1. Rb3LiGe4 in Pnma: PET-OMat-S+D3(BJ) (machine-learned potential) formation energy from the elements -0.3 eV/atom
2. TlPbBr3 in Pm-3m: SevenNet-l3i5 (machine-learned potential) formation energy from the elements -0.9 eV/atom